DFT results

At the HSE06 level, oxygen vacancy near the a-Al2O3/a-InGaZnO4 interface (2.4 Å into the amorphous InGaZnO4 from interface 1, at a site bonded to 2 Ga + 1 Zn) (remark: one site in one model; a metastable level; the glass itself may hold the carrier; this method missed its lab check) shows a +1/0 CTL referenced to the VBM of amorphous InGaZnO4 of 2.35 eV, a separation between the amorphous InGaZnO4 conduction-band edge and the +1/0 trap level, EC − Et of 0.27 eV, a +1/0 CTL referenced to the VBM of amorphous Al2O3 of 1.94 eV and a separation between the amorphous Al2O3 conduction-band edge and the +1/0 trap level, EC − Et of 3.50 eV.
At the HSE06 level, N on O's site with added F near the interface of amorphous SiO2 on amorphous InGaZnO4 (model 2) (1.5 Å into the amorphous InGaZnO4 from interface 1) (remark: one site in one model; the glass itself may hold the carrier; includes a wider rearrangement of the stack; an unsure charge correction; its depth differs with its charge; this method missed its lab check) shows a +4/+3 CTL referenced to the VBM of amorphous InGaZnO4 of 0.01 eV.